Relaxed structures from a DFT study of Ar at the Σ5 (310)[001] symmetric tilt grain boundary in fcc Cu

They can include metastable forms and reference structures, such as a clean host or a free molecule. Learned potentials proposed many of the starting structures, and made any amorphous part.

A slab (ArCu160), relaxed in r2SCAN with the first 24 atoms held:
161
Lattice="7.1513 5.6536 0 -7.1513 5.6536 0 0 0 35.08" pbc="T T F"
Cu -0.896 1.426 16.55
Cu -4.472 7.081 16.55
Cu -0.896 7.08 16.55
Cu 2.679 7.08 16.55
Cu -2.684 3.153 16.962
Cu 0.891 3.153 16.962
Cu -2.684 8.807 16.962
Cu 0.891 8.807 16.962
Cu 0.891 0.918 18.105
Cu -4.472 4.739 18.09
Cu -0.896 4.739 18.09
Cu 2.679 4.74 18.09
Cu -2.684 6.572 18.105
Cu 0.891 6.572 18.105
Cu 4.467 6.572 18.105
Cu -0.896 10.393 18.09
Cu -2.684 3.146 19.253
Cu 0.891 3.147 19.253
Cu -2.684 8.8 19.253
Cu 0.891 8.8 19.253
Cu -0.896 1.416 19.671
Cu -4.472 7.071 19.671
Cu -0.896 7.07 19.671
Cu 2.679 7.07 19.671
Ar 0.248 2.752 3.596
Cu -4.465 4.873 6.497
Cu -0.89 4.873 6.496
Cu 2.686 4.874 6.498
Cu -0.89 10.527 6.497
Cu 0.899 0.872 7.001
Cu -2.678 6.527 7
Cu 0.898 6.527 7
Cu 4.474 6.527 7.001
Cu -0.891 2.56 7.48
Cu 2.686 2.56 7.478
Cu -0.89 8.214 7.477
Cu 2.686 8.213 7.477
Cu -2.678 4.226 8.012
Cu 0.898 4.227 8.013
Cu 4.474 4.226 8.012
Cu 0.898 9.88 8.012
Cu -4.466 5.981 8.636
Cu -0.891 5.981 8.635
Cu 2.685 5.981 8.636
Cu 6.261 5.981 8.636
Cu 0.897 2.027 9.193
Cu -2.679 7.681 9.193
Cu 0.897 7.681 9.193
Cu 4.472 7.681 9.194
Cu -4.468 3.709 9.75
Cu -0.892 3.71 9.751
Cu 2.684 3.709 9.751
Cu -0.892 9.363 9.75
Cu -6.255 5.392 10.312
Cu -2.68 5.392 10.312
Cu 0.896 5.393 10.313
Cu 4.472 5.392 10.312
Cu -0.892 1.436 10.884
Cu -4.468 7.09 10.884
Cu -0.892 7.089 10.884
Cu 2.684 7.089 10.884
Cu -2.68 3.132 11.454
Cu 0.895 3.132 11.454
Cu -2.68 8.786 11.454
Cu 0.895 8.786 11.454
Cu -4.468 4.827 12.018
Cu -0.893 4.827 12.018
Cu 2.683 4.827 12.018
Cu -0.892 10.48 12.017
Cu 0.895 0.862 12.578
Cu -2.681 6.516 12.578
Cu 0.895 6.516 12.579
Cu 4.471 6.516 12.579
Cu -0.894 2.562 13.145
Cu 2.682 2.562 13.145
Cu -0.893 8.215 13.145
Cu 2.682 8.216 13.145
Cu -2.683 4.261 13.718
Cu 0.893 4.261 13.718
Cu 4.469 4.261 13.718
Cu 0.893 9.914 13.718
Cu -4.471 5.954 14.285
Cu -0.896 5.954 14.285
Cu 2.68 5.954 14.285
Cu 6.256 5.954 14.285
Cu 0.892 1.977 14.824
Cu -2.684 7.631 14.825
Cu 0.892 7.631 14.825
Cu 4.468 7.631 14.825
Cu -4.472 3.718 15.404
Cu -0.896 3.718 15.404
Cu 2.679 3.718 15.404
Cu -0.896 9.371 15.403
Cu -6.259 5.379 16.005
Cu -2.684 5.379 16.005
Cu 0.892 5.379 16.005
Cu 4.468 5.379 16.005
Cu -6.26 5.373 20.199
Cu -2.685 5.373 20.199
Cu 0.891 5.373 20.2
Cu 4.467 5.373 20.199
Cu -4.472 3.713 20.801
Cu -0.897 3.713 20.801
Cu 2.679 3.713 20.801
Cu -0.897 9.366 20.801
Cu 0.892 1.97 21.392
Cu -2.683 7.623 21.392
Cu 0.892 7.623 21.393
Cu 4.468 7.623 21.393
Cu -4.47 5.944 21.931
Cu -0.894 5.944 21.932
Cu 2.682 5.944 21.932
Cu 6.257 5.944 21.931
Cu -2.682 4.255 22.488
Cu 0.894 4.255 22.488
Cu 4.47 4.255 22.488
Cu 0.894 9.909 22.488
Cu -0.894 2.56 23.066
Cu 2.682 2.56 23.066
Cu -0.894 8.213 23.066
Cu 2.682 8.213 23.066
Cu 0.894 0.859 23.636
Cu -2.682 6.513 23.636
Cu 0.894 6.513 23.636
Cu 4.469 6.513 23.636
Cu -4.47 4.822 24.195
Cu -0.894 4.822 24.195
Cu 2.681 4.822 24.195
Cu -0.894 10.475 24.195
Cu -2.682 3.127 24.762
Cu 0.893 3.127 24.762
Cu -2.682 8.78 24.762
Cu 0.893 8.78 24.762
Cu -0.894 1.441 25.332
Cu -4.469 7.094 25.332
Cu -0.894 7.094 25.332
Cu 2.682 7.094 25.332
Cu -6.257 5.412 25.892
Cu -2.682 5.412 25.892
Cu 0.894 5.412 25.892
Cu 4.47 5.412 25.892
Cu -4.468 3.712 26.442
Cu -0.892 3.712 26.442
Cu 2.683 3.712 26.442
Cu -0.892 9.366 26.442
Cu 0.897 1.957 27.066
Cu -2.679 7.611 27.066
Cu 0.897 7.611 27.066
Cu 4.472 7.611 27.066
Cu -4.468 5.944 27.606
Cu -0.892 5.944 27.606
Cu 2.683 5.944 27.606
Cu 6.259 5.944 27.606
Cu -2.679 4.256 28.079
Cu 0.897 4.256 28.078
Cu 4.472 4.256 28.079
Cu 0.897 9.91 28.079
Cu -0.892 2.603 28.58
Cu 2.684 2.603 28.58
Cu -0.892 8.257 28.58
Cu 2.684 8.257 28.58

A slab (ArCu160), relaxed in r2SCAN with the first 24 atoms held:
161
Lattice="7.1513 5.6536 0 -7.1513 5.6536 0 0 0 35.08" pbc="T T F"
Cu -0.896 1.426 16.55
Cu -4.472 7.081 16.55
Cu -0.896 7.08 16.55
Cu 2.679 7.08 16.55
Cu -2.684 3.153 16.962
Cu 0.891 3.153 16.962
Cu -2.684 8.807 16.962
Cu 0.891 8.807 16.962
Cu 0.891 0.918 18.105
Cu -4.472 4.739 18.09
Cu -0.896 4.739 18.09
Cu 2.679 4.74 18.09
Cu -2.684 6.572 18.105
Cu 0.891 6.572 18.105
Cu 4.467 6.572 18.105
Cu -0.896 10.393 18.09
Cu -2.684 3.146 19.253
Cu 0.891 3.147 19.253
Cu -2.684 8.8 19.253
Cu 0.891 8.8 19.253
Cu -0.896 1.416 19.671
Cu -4.472 7.071 19.671
Cu -0.896 7.07 19.671
Cu 2.679 7.07 19.671
Cu -4.465 4.873 6.497
Cu -0.889 4.873 6.497
Cu 2.686 4.873 6.497
Cu -0.889 10.527 6.498
Cu 0.899 0.873 7.001
Cu -2.677 6.527 7.001
Cu 0.899 6.527 7.001
Cu 4.474 6.527 7.001
Cu -0.889 2.56 7.477
Cu 2.686 2.56 7.477
Cu -0.889 8.214 7.477
Cu 2.686 8.214 7.477
Cu -2.677 4.226 8.012
Cu 0.899 4.226 8.012
Cu 4.474 4.226 8.012
Cu 0.899 9.88 8.012
Cu -4.466 5.981 8.636
Cu -0.89 5.981 8.636
Cu 2.686 5.981 8.636
Cu 6.261 5.981 8.636
Cu 0.897 2.027 9.193
Cu -2.678 7.681 9.193
Cu 0.897 7.681 9.193
Cu 4.473 7.681 9.193
Cu -4.467 3.709 9.751
Cu -0.891 3.709 9.75
Cu 2.684 3.709 9.751
Cu -0.891 9.363 9.751
Cu -6.255 5.392 10.312
Cu -2.679 5.392 10.312
Cu 0.896 5.392 10.312
Cu 4.472 5.392 10.312
Cu -0.891 1.436 10.884
Cu -4.467 7.089 10.884
Cu -0.891 7.089 10.884
Cu 2.684 7.09 10.884
Cu -2.68 3.132 11.454
Cu 0.896 3.132 11.454
Cu -2.68 8.786 11.454
Cu 0.896 8.786 11.454
Cu -4.468 4.827 12.018
Cu -0.892 4.827 12.018
Cu 2.684 4.827 12.018
Cu -0.892 10.48 12.018
Cu 0.895 0.862 12.578
Cu -2.68 6.516 12.579
Cu 0.895 6.516 12.579
Cu 4.471 6.516 12.579
Cu -0.893 2.562 13.145
Cu 2.683 2.562 13.145
Cu -0.893 8.215 13.145
Cu 2.683 8.215 13.145
Cu -2.682 4.261 13.719
Cu 0.893 4.261 13.718
Cu 4.469 4.261 13.718
Cu 0.893 9.914 13.718
Cu -4.471 5.954 14.285
Cu -0.895 5.954 14.285
Cu 2.68 5.954 14.285
Cu 6.256 5.954 14.285
Cu 0.892 1.977 14.824
Cu -2.683 7.631 14.825
Cu 0.892 7.631 14.825
Cu 4.468 7.63 14.825
Cu -4.472 3.718 15.404
Cu -0.896 3.718 15.404
Cu 2.679 3.718 15.404
Cu -0.896 9.371 15.403
Cu -6.259 5.379 16.005
Cu -2.684 5.379 16.006
Cu 0.892 5.379 16.006
Cu 4.468 5.379 16.006
Cu -6.26 5.373 20.2
Cu -2.685 5.373 20.199
Cu 0.891 5.373 20.2
Cu 4.467 5.373 20.199
Cu -4.472 3.713 20.801
Cu -0.897 3.712 20.802
Cu 2.679 3.713 20.801
Cu -0.896 9.366 20.802
Cu 0.892 1.97 21.393
Cu -2.683 7.623 21.392
Cu 0.892 7.623 21.393
Cu 4.468 7.623 21.393
Cu -4.47 5.944 21.932
Cu -0.894 5.944 21.932
Cu 2.682 5.944 21.932
Cu 6.257 5.944 21.931
Cu -2.682 4.255 22.487
Cu 0.894 4.255 22.487
Cu 4.47 4.255 22.488
Cu 0.894 9.909 22.488
Cu -0.894 2.56 23.066
Cu 2.682 2.56 23.066
Cu -0.893 8.213 23.066
Cu 2.682 8.214 23.066
Cu 0.894 0.86 23.636
Cu -2.682 6.513 23.636
Cu 0.894 6.513 23.636
Cu 4.469 6.513 23.636
Cu -4.47 4.822 24.195
Cu -0.894 4.82 24.197
Cu 2.681 4.822 24.195
Cu -0.894 10.476 24.195
Cu -2.682 3.127 24.761
Cu 0.893 3.127 24.761
Cu -2.682 8.78 24.762
Cu 0.894 8.78 24.762
Cu -0.893 1.441 25.331
Cu -4.469 7.095 25.332
Cu -0.893 7.094 25.332
Cu 2.683 7.094 25.332
Cu -6.257 5.412 25.891
Cu -2.681 5.411 25.891
Cu 0.894 5.412 25.891
Cu 4.47 5.412 25.891
Cu -4.468 3.712 26.441
Cu -0.892 3.71 26.447
Cu 2.684 3.712 26.441
Cu -0.892 9.365 26.441
Cu 0.895 1.958 27.066
Cu -2.678 7.61 27.066
Cu 0.896 7.61 27.066
Cu 4.474 7.612 27.067
Cu -4.469 5.945 27.606
Cu -0.892 5.943 27.607
Cu 2.686 5.945 27.606
Cu 6.259 5.944 27.603
Cu -2.681 4.258 28.078
Cu 0.9 4.258 28.078
Cu 4.473 4.256 28.078
Cu 0.896 9.91 28.078
Cu -0.891 2.606 28.589
Cu 2.685 2.604 28.578
Cu -0.891 8.257 28.579
Cu 2.684 8.257 28.578
Ar -0.867 1.971 31.579

A slab (ArCu160), relaxed in r2SCAN with the first 24 atoms held:
161
Lattice="7.1513 5.6536 0 -7.1513 5.6536 0 0 0 35.08" pbc="T T F"
Cu -0.896 1.426 16.55
Cu -4.472 7.081 16.55
Cu -0.896 7.08 16.55
Cu 2.679 7.08 16.55
Cu -2.684 3.153 16.962
Cu 0.891 3.153 16.962
Cu -2.684 8.807 16.962
Cu 0.891 8.807 16.962
Cu 0.891 0.918 18.105
Cu -4.472 4.739 18.09
Cu -0.896 4.739 18.09
Cu 2.679 4.74 18.09
Cu -2.684 6.572 18.105
Cu 0.891 6.572 18.105
Cu 4.467 6.572 18.105
Cu -0.896 10.393 18.09
Cu -2.684 3.146 19.253
Cu 0.891 3.147 19.253
Cu -2.684 8.8 19.253
Cu 0.891 8.8 19.253
Cu -0.896 1.416 19.671
Cu -4.472 7.071 19.671
Cu -0.896 7.07 19.671
Cu 2.679 7.07 19.671
Ar 2.789 4.148 3.504
Cu -4.465 4.874 6.498
Cu -0.89 4.874 6.499
Cu 2.686 4.876 6.488
Cu -0.889 10.528 6.499
Cu 0.899 0.874 7.001
Cu -2.678 6.528 7.001
Cu 0.896 6.529 7.001
Cu 4.477 6.529 7.001
Cu -0.888 2.561 7.477
Cu 2.686 2.56 7.481
Cu -0.891 8.215 7.477
Cu 2.686 8.213 7.476
Cu -2.678 4.226 8.012
Cu 0.9 4.228 8.011
Cu 4.473 4.228 8.012
Cu 0.899 9.88 8.013
Cu -4.466 5.981 8.637
Cu -0.89 5.982 8.636
Cu 2.685 5.979 8.63
Cu 6.261 5.982 8.637
Cu 0.897 2.028 9.194
Cu -2.678 7.682 9.194
Cu 0.897 7.681 9.193
Cu 4.473 7.681 9.193
Cu -4.467 3.709 9.75
Cu -0.891 3.71 9.75
Cu 2.684 3.71 9.751
Cu -0.892 9.364 9.75
Cu -6.255 5.393 10.312
Cu -2.68 5.393 10.312
Cu 0.896 5.393 10.312
Cu 4.472 5.393 10.312
Cu -0.892 1.436 10.884
Cu -4.467 7.09 10.884
Cu -0.891 7.09 10.884
Cu 2.684 7.089 10.881
Cu -2.68 3.133 11.454
Cu 0.895 3.133 11.454
Cu -2.68 8.786 11.454
Cu 0.896 8.786 11.454
Cu -4.468 4.827 12.017
Cu -0.892 4.827 12.018
Cu 2.683 4.827 12.017
Cu -0.892 10.481 12.018
Cu 0.895 0.862 12.578
Cu -2.681 6.516 12.578
Cu 0.895 6.516 12.579
Cu 4.471 6.516 12.579
Cu -0.893 2.562 13.145
Cu 2.682 2.562 13.145
Cu -0.893 8.216 13.145
Cu 2.682 8.215 13.144
Cu -2.683 4.261 13.719
Cu 0.893 4.261 13.718
Cu 4.469 4.261 13.718
Cu 0.894 9.915 13.718
Cu -4.471 5.954 14.284
Cu -0.896 5.954 14.285
Cu 2.68 5.954 14.284
Cu 6.256 5.954 14.285
Cu 0.892 1.977 14.824
Cu -2.683 7.631 14.825
Cu 0.892 7.631 14.825
Cu 4.468 7.631 14.825
Cu -4.472 3.717 15.403
Cu -0.896 3.718 15.403
Cu 2.679 3.718 15.404
Cu -0.896 9.371 15.403
Cu -6.259 5.379 16.005
Cu -2.684 5.379 16.006
Cu 0.892 5.379 16.005
Cu 4.468 5.379 16.005
Cu -6.26 5.373 20.199
Cu -2.685 5.373 20.199
Cu 0.891 5.373 20.2
Cu 4.467 5.373 20.2
Cu -4.472 3.713 20.801
Cu -0.897 3.713 20.801
Cu 2.679 3.713 20.801
Cu -0.896 9.366 20.801
Cu 0.893 1.97 21.393
Cu -2.683 7.623 21.393
Cu 0.892 7.623 21.393
Cu 4.468 7.623 21.393
Cu -4.47 5.945 21.931
Cu -0.894 5.944 21.932
Cu 2.682 5.944 21.932
Cu 6.257 5.944 21.932
Cu -2.682 4.255 22.488
Cu 0.894 4.255 22.488
Cu 4.47 4.255 22.488
Cu 0.894 9.909 22.488
Cu -0.894 2.56 23.066
Cu 2.682 2.56 23.066
Cu -0.894 8.214 23.066
Cu 2.682 8.214 23.066
Cu 0.894 0.86 23.636
Cu -2.682 6.513 23.636
Cu 0.894 6.513 23.636
Cu 4.469 6.513 23.636
Cu -4.47 4.822 24.195
Cu -0.895 4.822 24.195
Cu 2.681 4.822 24.195
Cu -0.894 10.476 24.195
Cu -2.682 3.127 24.762
Cu 0.893 3.127 24.762
Cu -2.682 8.781 24.762
Cu 0.894 8.781 24.762
Cu -0.894 1.441 25.332
Cu -4.469 7.095 25.332
Cu -0.893 7.095 25.332
Cu 2.682 7.095 25.332
Cu -6.257 5.412 25.892
Cu -2.682 5.412 25.892
Cu 0.894 5.412 25.892
Cu 4.47 5.412 25.892
Cu -4.468 3.713 26.442
Cu -0.892 3.713 26.442
Cu 2.683 3.713 26.442
Cu -0.892 9.366 26.442
Cu 0.897 1.958 27.066
Cu -2.679 7.612 27.066
Cu 0.897 7.612 27.066
Cu 4.472 7.611 27.066
Cu -4.468 5.945 27.606
Cu -0.892 5.945 27.606
Cu 2.684 5.945 27.606
Cu 6.259 5.945 27.606
Cu -2.679 4.256 28.079
Cu 0.897 4.257 28.079
Cu 4.472 4.257 28.079
Cu 0.897 9.91 28.079
Cu -0.892 2.604 28.58
Cu 2.684 2.604 28.58
Cu -0.892 8.257 28.58
Cu 2.684 8.257 28.58

A slab (ArCu159), relaxed in r2SCAN with the first 24 atoms held:
160
Lattice="7.1513 5.6536 0 -7.1513 5.6536 0 0 0 35.08" pbc="T T F"
Cu -0.896 1.426 16.55
Cu -4.472 7.081 16.55
Cu -0.896 7.08 16.55
Cu 2.679 7.08 16.55
Cu -2.684 3.153 16.962
Cu 0.891 3.153 16.962
Cu -2.684 8.807 16.962
Cu 0.891 8.807 16.962
Cu 0.891 0.918 18.105
Cu -4.472 4.739 18.09
Cu -0.896 4.739 18.09
Cu 2.679 4.74 18.09
Cu -2.684 6.572 18.105
Cu 0.891 6.572 18.105
Cu 4.467 6.572 18.105
Cu -0.896 10.393 18.09
Cu -2.684 3.146 19.253
Cu 0.891 3.147 19.253
Cu -2.684 8.8 19.253
Cu 0.891 8.8 19.253
Cu -0.896 1.416 19.671
Cu -4.472 7.071 19.671
Cu -0.896 7.07 19.671
Cu 2.679 7.07 19.671
Cu -4.471 4.849 6.527
Cu -0.886 4.85 6.528
Cu 2.69 4.866 6.513
Cu -0.896 10.519 6.512
Cu 0.897 0.863 7.021
Cu 0.898 6.517 7.022
Cu 4.473 6.52 7.007
Cu -0.902 2.557 7.484
Cu 2.678 2.556 7.508
Cu -0.884 8.21 7.508
Cu 2.698 8.211 7.485
Cu -2.679 4.248 8.034
Cu 0.892 4.229 8.023
Cu 4.473 4.223 8.028
Cu 0.902 9.882 8.023
Cu -4.434 5.984 8.622
Cu -0.923 5.985 8.623
Cu 2.691 5.982 8.647
Cu 6.254 5.982 8.648
Cu 0.9 2.019 9.196
Cu -2.679 7.654 9.161
Cu 0.893 7.674 9.197
Cu 4.473 7.678 9.201
Cu 2.689 3.705 9.748
Cu -0.897 9.358 9.747
Cu -4.468 3.71 9.755
Cu -0.891 3.711 9.754
Cu -6.256 5.389 10.315
Cu -2.681 5.394 10.312
Cu 0.896 5.391 10.315
Cu 4.472 5.394 10.326
Cu -0.89 1.438 10.888
Cu -4.463 7.084 10.879
Cu -0.897 7.085 10.881
Cu 2.682 7.092 10.888
Cu -2.681 8.782 11.447
Cu -2.68 3.134 11.456
Cu 0.899 3.132 11.452
Cu 0.891 8.784 11.452
Cu -4.469 4.826 12.019
Cu -0.892 4.826 12.02
Cu 2.684 4.824 12.018
Cu -0.893 10.478 12.019
Cu 0.896 0.862 12.578
Cu -2.681 6.513 12.581
Cu 0.895 6.515 12.577
Cu 4.47 6.519 12.582
Cu -0.892 2.563 13.146
Cu 2.685 2.56 13.141
Cu -0.895 8.213 13.141
Cu 2.681 8.216 13.147
Cu -2.682 4.259 13.72
Cu 0.894 4.259 13.718
Cu 4.469 4.26 13.718
Cu 0.893 9.914 13.718
Cu -4.472 5.953 14.285
Cu -0.894 5.954 14.285
Cu 2.68 5.953 14.285
Cu 6.256 5.953 14.284
Cu 0.893 1.977 14.824
Cu -2.684 7.63 14.825
Cu 0.891 7.631 14.824
Cu 4.468 7.63 14.826
Cu -4.472 3.718 15.406
Cu -0.896 3.718 15.406
Cu 2.679 3.717 15.404
Cu -0.896 9.37 15.403
Cu -6.26 5.379 16.005
Cu -2.684 5.379 16.005
Cu 0.893 5.379 16.005
Cu 4.468 5.378 16.006
Cu -6.26 5.373 20.2
Cu -2.685 5.373 20.2
Cu 0.891 5.373 20.2
Cu 4.466 5.373 20.199
Cu -4.472 3.713 20.801
Cu -0.897 3.714 20.801
Cu 2.679 3.713 20.801
Cu -0.897 9.367 20.802
Cu 0.892 1.97 21.393
Cu -2.683 7.624 21.393
Cu 0.892 7.623 21.393
Cu 4.468 7.624 21.393
Cu -4.47 5.945 21.932
Cu -0.894 5.945 21.932
Cu 2.681 5.945 21.932
Cu 6.257 5.945 21.932
Cu -2.682 4.256 22.488
Cu 0.893 4.256 22.488
Cu 4.469 4.256 22.487
Cu 0.894 9.909 22.488
Cu -0.894 2.561 23.066
Cu 2.682 2.561 23.066
Cu -0.894 8.214 23.066
Cu 2.682 8.214 23.066
Cu 0.893 0.86 23.636
Cu -2.683 6.514 23.637
Cu 0.893 6.513 23.637
Cu 4.469 6.513 23.637
Cu -4.471 4.822 24.196
Cu -0.895 4.823 24.196
Cu 2.681 4.822 24.196
Cu -0.895 10.476 24.196
Cu -2.683 3.127 24.762
Cu 0.893 3.128 24.762
Cu -2.683 8.781 24.761
Cu 0.893 8.781 24.763
Cu -0.894 1.442 25.332
Cu -4.47 7.095 25.332
Cu -0.894 7.095 25.332
Cu 2.682 7.095 25.332
Cu -6.258 5.412 25.892
Cu -2.682 5.413 25.892
Cu 0.894 5.412 25.892
Cu 4.469 5.412 25.892
Cu -4.468 3.713 26.442
Cu -0.893 3.713 26.442
Cu 2.683 3.713 26.442
Cu -0.893 9.366 26.443
Cu 0.896 1.958 27.067
Cu -2.68 7.612 27.065
Cu 0.896 7.612 27.067
Cu 4.472 7.612 27.067
Cu -4.469 5.945 27.606
Cu -0.892 5.945 27.604
Cu 2.683 5.945 27.607
Cu 6.259 5.945 27.607
Cu -2.68 4.257 28.079
Cu 0.896 4.257 28.08
Cu 4.471 4.257 28.08
Cu 0.896 9.911 28.08
Cu -0.892 2.604 28.581
Cu 2.683 2.604 28.581
Cu -0.892 8.258 28.581
Cu 2.684 8.258 28.581
Ar -2.184 6.264 31.465
